DFT results

compound	symmetry	system	theory	remark	result
Ga2SiTe	I-42d	-	DFT-HSE06	-	calculated smallest valence-to-conduction band separation at the same k-point 1.55 eV; calculated E_g^SOC 1.26 eV
RhGa5	I4/mcm	-	DFT-r2SCAN	-	volumetric mass density 7.49 g/cm3; E_hull (compound itself excluded from the hull) 1 meV/atom; cohesive energy 3.59 eV per atom; density of states at the Fermi level 0.37 per eV per atom
orthorhombic Mo3In2O12	-	-	r²SCANh	without LO-TO splitting	top zone-centre optical mode 1028 cm-1
ThGeO4	I41/amd	-	DFT-r2SCAN	-	maximum zone-center phonon frequency without the nonanalytic correction 827 cm-1; integrated infrared intensity per unit volume over the 770–1250 cm⁻¹ region 0.00 km/mol per Å³
tetragonal Co3Fe13	P4/mmm	-	DFT-r2SCAN	-	shear modulus μ 90 GPa; Young's modulus 233 GPa
monoclinic W2YLiO8	P2/c	-	DFT-HSE06	-	a-axis lattice thermal conductivity at 300 K (BTE, HSE06) 2.94 W/m-K; lattice thermal conductivity along the b axis at 300 K from the Boltzmann transport equation with HSE06 1.46 W/m-K; component of the lattice thermal conductivity tensor along c at 300 K (DFT-HSE06, BTE) 2.24 W/m-K; phonon mean-free-path at a normalised accumulated thermal conductivity of 0.5 at 300 K (Peierls–Boltzmann equation, HSE06) 8.4 nm; average isotopically pure lattice thermal conductivity at 300 K (BTE, HSE06) 2.19 W/m-K; fractional four-phonon scattering rate Γ_4/Γ_tot of heat-carrying phonons at 300 K from the HSE06 Boltzmann transport equation (BTE) 6.9 %
orthorhombic V3CaO5	Cmcm	-	DFT-r2SCAN	-	magnetic moment per atom 0.0 μB/atom
cubic NbCsN2	Fd-3m	-	DFT-r2SCAN	-	heat of formation -1.0 eV per atom
tetragonal PtFe4	I4/m	-	DFT-r2SCAN	-	volumetric mass density 11.01 g/cm3; E_hull (compound itself excluded from the hull) 5 meV/atom; cohesive energy 5.04 eV per atom; density of states at the Fermi level 0.53 per eV per atom
tetragonal ordered Hg0.4Cd0.4Zn0.2Te	I-4m2	-	r²SCAN+rVV10	-	calculated E_g 0.5 eV
scheelite HfGeO4	-	-	DFT-r2SCAN	-	calculated Kane energy at the minimum direct band gap 0.05 eV
BaAlGe	P-6m2	-	r²SCAN, from the Fermi surface	-	mean free-carrier plasma frequency ω_pl 3.45 eV
ThSiTe	I4/mmm	-	DFT-r2SCAN	-	magnetic moment per atom 0.0 μB/atom
rhombohedral FeCuO3	R-3	elements: metals	r²SCAN+U	-	ΔE for the lowest-energy site swap of two unlike atoms 0.26 eV
double perovskite OsNiLa2O6(010) surface	-	-	DFT-r2SCAN	-	surface energy γ 1.3 J/m2
Cs2PdBi2	Cmcm	-	r²SCAN+rVV10	-	V/N 40 A^3/atom
hexagonal YHS	P-6m2	-	DFT-r2SCAN	-	lattice thermal conductivity κ_a at 300 K from r2SCAN BTE calculations 31.08 W/m-K; lattice thermal conductivity along the b axis at 300 K (BTE, r2SCAN) 31.08 W/m-K; r2SCAN BTE lattice thermal conductivity along c at 300 K 23.96 W/m-K; phonon MFP at 50% of cumulative κ_L at 300 K from the Boltzmann transport equation with r2SCAN 64.7 nm; Tr(κ_L)/3 of the isotopically pure material at 300 K (BTE, r2SCAN functional) 29.02 W/m-K; 4-phonon to total scattering rate ratio for heat-carrying modes (phonon BTE, r2SCAN, 300 K) 7.0 %
orthorhombic La3SrTe4	Cmmm	-	r²SCAN+rVV10	-	magnetic moment per atom 0.0 μB/atom
tetragonal Bi2SnPr4	I-42d	gap: HSE06, wavelength: 193, period: 100, width: 30, height: 150	r²SCAN+rVV10, with independent particles	-	193 nm refractive index (RI) of the film 1.07; optical constant k of the film at 193 nm 2.31
ZnAlSbTe	Pmn21	-	DFT-HSE06	-	calculated E_g 2.1 eV
antiperovskite InNi3N(310) surface	-	without spin polarization	DFT-r2SCAN	-	surface energy γ 1.4 J/m2
orthorhombic GaLa3O6	Cmc2_1	temperature: 900, carriers: electrons, doping: 19	DFT-r2SCAN	-	μ_e (AMSET, 900 K, second-best axis) 2 cm2/V·s; fraction of electron scattering due to polar phonons in the pure crystal at 900 K 100 %; electron POP scattering rate at 900 K (undoped crystal) 795.3 per ps; μ_n from AMSET at 900 K and 10¹⁹ electrons/cm³ 2 cm2/V·s; n-type electrical conductivity from AMSET at a carrier density of 10¹⁹ cm⁻³ and T = 900 K 3 S/cm; maximum n-type power factor along the best axis at 900 K (AMSET) 1.0 μW/(cm K²)
Na2GeO3	P212121	-	G0W0 from r²SCAN	-	n-type Fermi surface complexity factor N_v*K* from G0W0 1; G0W0 electron effective mass along the lightest direction 0.39 m0; m_e* (G0W0, heaviest direction) 0.41 m0; assured electron complexity factor (G0W0) 1; assured m*_DOS,e (G₀W₀) 0.39 m0
trigonal MnTm6Ge2S14	P3	-	DFT-HSE06	4f levels left out	calculated smallest valence-to-conduction band separation at the same k-point 2.41 eV